Computed values

SevenNet-0 (machine-learned potential) gives VZn₂Ge (space group P4/mmm) (remark: doubtful: it relaxed to a cell whose proportions differ from the given one's by over 8%) an elastic stiffness coefficient c44 of 24.05 GPa and a Poisson's ratio from the Hill-averaged bulk and shear moduli of 0.401.
PBE predicts that AuCu3-type LaPd₃ has an elastic stiffness coefficient c44 of 48.63 GPa, a Poisson's ratio from the Hill-averaged bulk and shear moduli of 0.315, a polycrystalline longitudinal sound velocity of 4.120 km s⁻¹, an isotropic aggregate V_S of 2.140 km s⁻¹ and a θ_D^el of 267.6 K.